DFT results

When an antimony dopant on a lead site (site 3 of 4) in Pb₄SnSe₂Te₃ (Fmm2) (1 in 12) is calculated with r2SCAN, the lattice parameter c is 31.91 Å and the volume change per atom is 0.166 %.

We ran HSE06 on a phosphorus dopant on an oxygen site (site 1 of 2) in cadmium bismuth lead oxide (CdBi₂PbO₆) (R3) (1 in 24) and found that its lattice parameter c is 15.53 Å, its mean dopant–neighbour distance over the 4 closest atoms is 2.627 Å and its volume change per atom is 5.562 %.

We ran rVV10 on a phosphorus dopant on a carbon site (site 2 of 2) in C₃N (Cmmm) (1 in 24) (remark: doubtful) and found that its lattice parameter c is 6.274 Å.

When Te substituting for S (site 3 of 3) in Ba3Ti2S7 (I4/mmm) (1 in 14) is calculated with r2SCAN (remark: doubtful), the lattice parameter c is 25.43 Å.

When an yttrium dopant on a strontium site (9-fold site) in Sr₂CuFeO₃S (P4/nmm) (25% Y) is calculated with r2SCAN (remark: doubtful: two programs disagree under PBEsol), the lattice parameter c is 15.31 Å.

When a cadmium dopant on a palladium site (site 4 of 4) in Pd-Zn-Bi compound Pd₉ZnBi₂ (P4/mmm) (11.1% Cd) is calculated with r2SCAN, the lattice parameter c is 12.35 Å, the mean dopant–neighbour distance over the 12 closest atoms is 2.901 Å and the volume change per atom is 3.156 %.

We ran r2SCAN on Hg substituting for Ge in SnGe3Te4 (R3m) (1 in 12) (remark: doubtful) and found that its lattice parameter c is 11.39 Å and its mean dopant–neighbour distance over the 6 closest atoms is 3.318 Å.

We ran r2SCAN on a boron dopant on a copper site in stannite Cu₂HgGeS₄ (1 in 8) and found that its lattice parameter c is 10.54 Å, its mean dopant–neighbour distance over the 4 closest atoms is 1.951 Å and its volume change per atom is 0.050 %.

When an indium dopant on an aluminum site (site 2 of 2) in ordered Ga₀.₇₅Al₀.₂₅Se (P3m1) (25% In) is calculated with HSE06+D3 (remark: doubtful: two programs disagree under rVV10), the lattice parameter c is 32.98 Å.

When ordered Ti₂HfIr₂CoAl₀.₅Ga₁.₅ (Fmm2) is calculated with r2SCAN (remark: doubtful), the lattice parameter c is 15.14 Å.

When a phosphorus dopant on a bismuth site in tetragonal scheelite BiVO₄ (1 in 4) is calculated with HSE06, the lattice parameter c is 12.30 Å, the mean dopant–neighbour distance over the 8 closest atoms is 2.571 Å and the volume change per atom is 7.319 %.

We ran r²SCAN+D3(BJ) on Bi substituting for Te (site 2 of 2) in TaTe2H (R3m) (1 in 32) (remark: doubtful) and found that its lattice parameter c is 22.08 Å.